The (100) surface of SnNbO3F (Pna21) was studied in r²SCAN, where its E_vac − E_VBM equals 6.31 eV. Within r²SCAN, the (111) surface of ZrTaN3 (Ibca) is found to have an E_vac − E_VBM of 5.55 eV. Within r²SCAN, the CsMn4AsS3(010) surface (Cmcm) is found to have an E_vac − E_VBM of 5.88 eV. The (01-12) surface of LiAg2Cl3 (P-3m1) was studied in r²SCAN, where its E_vac − E_VBM equals 6.04 eV. Within r²SCAN, the (110) surface of Ge (I-42d) is found to have an E_vac − E_VBM of 4.59 eV. As measured, Ge (Fd-3m) has an ionisation energy of 4.8 eV (photoelectric threshold). the chalcopyrite ZnGeAs2(110) surface was studied in r²SCAN, where its E_vac − E_VBM equals 5.18 eV. Within r2SCAN+U, the (100) surface of spinel MnFe2O4 (Fd-3m) is found to have an E_vac − E_VBM of 5.16 eV. Within r2SCAN+rVV10, the TeO2F2(100) surface (P2_1/c) is found to have an E_vac − E_VBM of 9.87 eV. Within r2SCAN+rVV10, the Mn3SbAs(11-20) surface (P3m1) is found to have an E_vac − E_VBM of 4.64 eV. The (1-10) surface of HgSiI2F6 (P-1) was studied in r²SCAN, where its E_vac − E_VBM equals 7.75 eV. The (010) surface of Li2Se2O7 (P-1) was studied in r²SCAN, where its E_vac − E_VBM equals 8.30 eV. Within r²SCAN, the LiCu3Ti2O6(100) surface (C2/m) is found to have an E_vac − E_VBM of 5.25 eV. Within r2SCAN+rVV10, the NiCoMnMo4B7N7SeS7Cl6(0001) surface (P-3) is found to have an E_vac − E_VBM of 5.94 eV. The (100) facet of larnite (Ca2SiO4) was studied in r²SCAN, where its E_vac − E_VBM equals 6.10 eV. the MnO(20-1) surface (C2/c) was studied in r²SCAN, where its E_vac − E_VBM equals 3.65 eV. the xenotime YPO4(100) surface (I4_1/amd) was studied in r2SCAN+rVV10, where its E_vac − E_VBM equals 7.56 eV.